According to r2SCAN ΔSCF on r2SCAN+rVV10 geometries, a surface N atom (bonded to 2 H and Al, and to B of the adsorbate; donating 3 H bonds to N; 0.2 Å above the adsorbate-free surface's top heavy atom) beside intact adsorbed BCl3 on AlN(0001) with its top Al layer fully capped by NH$_2$ and NH$_3$ in a 3:1 ratio (coverage 1.00 per nm²) (remark: its lab check passed, but had no case like this; the slab has an unscreened polarization field) has a final-state (screening) part of the N 1s shift (relative to the substrate's own line) of 0.65 eV.